First-principles data

rSCAN gives neutral Ti on the Zr site in ZrTi$_{2}$H$_{3}$ [Ama2] (24-atom supercell, referenced to the pure elements) (remark: doubtful: it includes the strain energy of another functional's geometry) a formation energy E$_{f}$ of 0.21 eV.

PBE0@PBE gives a nanosheet of ordered GaSe$_{0.25}$S$_{0.75}$ [Cm] (number of layers: 3) (remark: doubtful) an electron affinity (EA) of 3.42 eV.

PBEsol+D3(BJ) predicts that ordered In$_{0.5}$Al$_{0.5}$As$_{0.25}$P$_{0.5}$Sb$_{0.25}$ [Pm] has a mean atomic volume of 24.7 Å^3/atom.

PBEsol gives the (001) surface of MgC2 [I4/mmm] (11.2 Å film) a calculated smallest direct gap of 2.344 eV.

MACE-MPA-0 (machine-learned potential) predicts that La$_{3}$In$_{4}$I [I4/mcm] has a compression modulus of 51 GPa.

optB88-vdW predicts that a neutral native C interstitial in rock-salt TaC (32-atom supercell, Ta-rich conditions) (remark: doubtful: it includes the strain energy of another functional's geometry) has a formation energy E$_{f}$ of 7.12 eV.

PBE gives a neutral vacant Al site in cubic AlAs (54-atom supercell, Al-rich conditions) (remark: doubtful) a formation energy E$_{f}$ of 3.83 eV.

LDA predicts that As at the Ge position (next to 2 Ge and 2 Si) in ordered Ge$_{0.4}$Si$_{0.6}$ [P$\bar{1}$] (1 out of 16) (remark: doubtful: it includes the strain energy of another functional's geometry) has an energy of substitution of 0.47 eV.

r²SCAN predicts that Zr substituting for Y (6-fold site) in Y4As2S3 [P-6m2] (1 in 12) has an energy of substitution of 1.61 eV.

PBEsol predicts that neutral In on the Ga site in ScIn$_{2}$GaO$_{6}$ [R3] (supercell size: 40 atoms) has a mean outward relaxation of the nearest neighbours around the defect of 0.115 Å and a largest displacement magnitude among host-lattice atoms of 0.156 Å.

PBEsol gives HfTi$_{2}$N$_{3}$ [P$\bar{3}$m1] a near-Fermi-level density of states (DOS, window half-width ≈ 0.2 eV) of 0.346 states/eV per atom, a shear modulus (VRH average) of 185.2 GPa, a Hill-averaged Young's modulus of 457.1 GPa, a single-crystal elastic constant C11 of 517.7 GPa, a single-crystal elastic constant C12 of 142.4 GPa and a single-crystal elastic constant C13 of 191.8 GPa.

PBEsol predicts that a neutral vacant Co site (next to 4 Co, 4 Cu and 4 Fe) in Fe$_{2}$Co$_{3}$Cu$_{3}$ [P4mm] (supercell size: 32 atoms) has a near-Fermi-level density of states (DOS, window half-width ≈ 0.4 eV) of 0.829 states/eV per atom, a spin polarization near E$_{F}$ of -49.87 %, a total spin moment per cell of 38.03 μ_B and a maximum local spin moment of 2.644 μ_B.

r²SCAN+D4 predicts that a neutral native Si interstitial in trigonal BaSi$_{2}$ [P$\bar{3}$m1] (54-atom supercell, Si-rich conditions) (remark: doubtful: it includes the strain energy of another functional's geometry) has a formation energy E$_{f}$ of 2.81 eV.

PBEsol predicts that neutral Al on the Sc site in ScGa$_{2}$AlO$_{6}$ [R3] (supercell size: 40 atoms) has a mean outward relaxation of the nearest neighbours around the defect of -0.119 Å and a largest displacement magnitude among host-lattice atoms of 0.164 Å.

r²SCAN gives a neutral vacant C site (4-fold site) in NbSiC$_{2}$ [P6$_{3}$mc] (supercell size: 32 atoms) a near-Fermi-level density of states (DOS, window half-width ≈ 0.4 eV) of 0.322 states/eV per atom.

RPBE predicts that a thin (010)-oriented layer of FeCoB$_{2}$ (thickness ≈ 8 Å, indices referred to the ordered cell) has a work function Φ of 4.29 eV.

PBE predicts that Hf4CN3 [Pm-3m] has a density ρ of 13.33 g/cm3, a nearest-neighbor distance averaged over all atoms of 2.287 Å, a unit-cell parameter a of 4.573 Å, an average distance d$_{avg}$ from N to the 6 nearest atoms of 2.287 Å and an average distance d$_{avg}$ from C to the 6 nearest atoms of 2.287 Å.

PBEsol gives Ca at the Nd position in NdMn$_{2}$Si$_{2}$ [I4/mmm] (1 out of 5) a unit-cell parameter a of 3.881 Å, a lattice constant c of 10.41 Å, an average distance from the impurity site to the 16 nearest atoms of 3.138 Å and a ΔV$_{atom}$/V$_{atom}$ of -0.106 %.

PBE predicts that N substituting for C (site 3 of 3) in 6H-SiC [P63mc] (1 in 24) (remark: doubtful) has a total spin moment per cell of 0.286 μ_B and a maximum local spin moment of 0.016 μ_B.

PW91 predicts that Te substituting for P in SrCuP [P63/mmc] (1 in 8) (remark: doubtful) has a near-Fermi-level density of states (DOS, window half-width ≈ 0.4 eV) of 0.216 states/eV per atom.

PET-OMAD-S (machine-learned potential) predicts that MoW$_{2}$O$_{9}$ [P$\bar{3}$m1] (remark: doubtful: the cell and its end members may not have kept one structure) has an alloy formation enthalpy from the Pm$\bar{3}$m parent compounds WO$_{3}$ and MoO$_{3}$ of 1.285 meV atom⁻¹.

r²SCAN gives the (10$\bar{1}$0) ThNiIn surface [P$\bar{6}$2m] (slab thickness = 6.3 Å) a work function Φ of 2.99 eV.

PBEsol predicts that a Se-on-Cl substitution in a sheet of AlCl3 (biaxial strain ε_∥ = +1%, Se doping level 16.7%) has a total spin moment per cell of 1 μ_B and a maximum local spin moment of 0.519 μ_B.

HSE06@PBE predicts that the (001) GaNbO$_{4}$ surface [C2/m] (slab thickness = 6.3 Å) has an ionization energy of 8.06 eV.